In the lab, LaGaO3 (orthorhombic, Pnma) shows a static permittivity of 25 (at 1 MHz). rhombohedral perovskite lanthanum gallate was studied in PBE, where its total (electronic + ionic) dielectric constant equals 43.